At the PBEsol level, CsCl-type ruthenium monosilicide (space group Pm-3m) shows a cell length a of 2.910 angstrom, a mass density of 8.707 g/cm³, a mean distance to the closest neighbouring atom of 2.520 angstrom, a shortest bond length from Si to its first coordination sphere of 2.520 angstrom and a longest center-to-vertex distance in the Si coordination polyhedron of 2.520 angstrom. Measurements on RuSi (Pm-3m) find a = 2.9 Å (α, CsCl type) and a density of 8.5 g/cm³ (β, B2).

At the PBEsol level, BaS3 (barium trisulfide) (space group P-421m) shows a cell length a of 6.806 angstrom, a c of 4.109 angstrom, a mass density of 4.074 g/cm³, a mean distance to the closest neighbouring atom of 2.358 angstrom, a shortest bond length from Ba to its first coordination sphere of 3.188 angstrom and a longest center-to-vertex distance in the Ba coordination polyhedron of 3.509 angstrom. As measured, BaS3 (P-421m) has a = 6.871, c = 4.168 Å (single crystal, X-ray diffraction) and a density of 3.94 g/cm³.